DFT results

ruthenium substituting for nickel at the coincidence interface of NiAl(110) with two graphene layers, 1 solute per 1.04 nm², 9:20 surface-cell coincidence, twist 30°, graphene strain 0.8% and -1.2%; r²SCAN+rVV10 (remark: not checked against measurements; an idealized interface, with no sites tried inside the graphene); free surface segregation energy, bulk NiAl substitutional site → NiAl fracture surface (negative when surface-bound) 0.09 eV